{"compound": "Cs2GeI4", "space_group": "I4/mmm", "system": "(100) surface, 8.7 Å film", "method": "LDA", "calculated direct band gap [eV]": 0.922}
{"compound": "monoclinic Sr₂ScNbO₆", "space_group": "No. 14", "system": "(010) face, 11.4 Å thick film", "method": "PBEsol", "calculated direct band gap [eV]": 2.888}
{"compound": "Sr2ZnPBi", "space_group": "P21/m", "system": "(010) surface, 6.7 Å film", "method": "HISS+SOC", "calculated direct band gap [eV]": 1.167}
{"compound": "rhombohedral OsTlO₃", "space_group": "No. 148", "method": "r2SCAN-L", "remark": "doubtful: the gap is so narrow that the bands may be crossed or inverted", "calculated direct band gap [eV]": 0.142}
{"compound": "CaBiO2Cl", "space_group": "P21/m", "system": "(010) surface, 8.2 Å film", "method": "r2SCAN+D4+SOC", "calculated direct band gap [eV]": 3.529}
{"compound": "tetragonal La₂Zr₂O₅Te₂", "space_group": "No. 139", "system": "(101) face, 12.2 Å thick film", "method": "N12", "calculated direct band gap [eV]": 0.876}
{"compound": "monoclinic Ba₂SnTe₃", "space_group": "No. 15", "method": "HISS", "calculated direct band gap [eV]": 2.454, "harmonic average of the effective mass of holes over crystal directions [mₑ]": 0.957}
{"compound": "triclinic LiC₂HO₂", "space_group": "No. 2", "system": "(010) face, 14.1 Å thick film", "method": "LDA", "calculated direct band gap [eV]": 2.983}
{"compound": "trigonal UBi₂O₆", "space_group": "No. 164", "system": "(112̄0) face, 7.7 Å thick film", "method": "HSEsol", "calculated direct band gap [eV]": 3.076}
{"compound": "SrScCuSSe2", "space_group": "Cmcm", "system": "(110) surface, 11.2 Å film", "method": "HSE06", "calculated direct band gap [eV]": 2.195}
{"compound": "trigonal HgSnS", "space_group": "No. 156", "system": "(112̄0) face, 7.9 Å thick film", "method": "HSE12", "calculated direct band gap [eV]": 1.867}
{"compound": "orthorhombic Bi₂S₂Se", "space_group": "No. 71", "method": "TM", "calculated direct band gap [eV]": 1.089}